Calculated properties

When a Cl atom (bonded to 3 Rh of the surface) of reacted SiCl4 (split into Cl3Si (on Rh) and Cl (on Rh)) on bare Rh(111) (coverage 1.01 per nm²) is calculated with PBEsol ΔSCF on r2SCAN+rVV10 geometries (remark: its lab check passed, but had no case like this; other products may be lower), the Cl 2p3/2 core-electron binding energy (CEBE) from E_F on a scale anchored to one measured line is 198.77 eV.